Simulation summary

Task: estimate the r²SCAN+rVV10 result for monoclinic (P21/c) HfO2 with La on 3.12% and Y on 3.12% of cation sites and compensating vacancies on 1.56% of O sites (no applied stress, one SQS realization with cell contents Hf30LaYO63).
Answer: mean BEC of La 4.32 e, mean BEC of Hf 5.11 e, mean BEC of Y 3.93 e and mean BEC of O -2.57 e

Task: estimate the r2SCAN result for Er_Hf in hafnon (HfSiO4).
Answer: r_min(Er–O), charge state q = 0 2.14 angstrom and Er displacement from the ideal lattice site, charge state 0 0.10 angstrom